Calculated properties

crystal & symmetry & theory & remark & ΔE$_{mix}$ vs. F$\bar{4}$3m MgAuGa and F$\bar{4}$3m MgAuAl [meV/atom] \\
\hline
Mg4Au4Al3Ga & P-43m & SCAN & doubtful: it includes the strain energy of another functional's geometry & -0.911 \\